Calculated properties

compound, system, functional, remark, result
α-cristobalite SiO2(101) with 4.9 single silanols per nm², "etch step (*O)2SiF2 + HF(g) → (*O)SiF3 + *OH (HF breaking the Si-O back bond; once the site has reacted with 1 HF), 1.63 nm² cell", RPBE//r2SCAN+rVV10, r2SCAN+rVV10 missed its lab check on barriers; a higher saddle may lie on the way, activation barrier (from the adsorbed state) 1.59 eV; transition-state energy (relative to the separated reactants) 1.24 eV; reverse barrier 1.20 eV
amorphous In-Ga-Zn oxide (In:Ga:Zn = 2:1:2), "Ga atom (bonded to 5 O; 3.26 Å from the defect) at interstitial H (charge +1; as a hydroxyl; nearest metals Ga at 2.3 Å, Ga at 2.5 Å, Zn at 2.7 Å, Ga at 3.3 Å and In at 3.3 Å)", DFT (r2SCAN), such values missed their lab check; a learned potential made the glass; includes a lasting rearrangement of the glass, quadrupole coupling C_Q of ⁷¹Ga 25.4 MHz; field-gradient asymmetry η 0.74
isolated neutral C–Cs atom pair, "lowest state found, referenced to the free atoms", scalar-relativistic Hartree-Fock, not checked against measurements, interaction energy (0.15 Å apart) 10733.4 eV; interaction energy (0.2 Å apart) 6203.7 eV; interaction energy (0.25 Å apart) 3843.4 eV; interaction energy (0.3 Å apart) 2537.4 eV; interaction energy (0.35 Å apart) 1773.2 eV; interaction energy (0.4 Å apart) 1289.8 eV
O vacancy that has trapped two H in amorphous In–Ga–Zn oxide of composition In:Ga:Zn = 2:1:1, averaged over sites, DD-PBE0, a learned potential made the glass; not checked against measurements; a larger cell would probably lower r2SCAN's barrier at some sites, "lowest single-hop barrier (charge 0, from two H on metals to H2) 1.46 eV"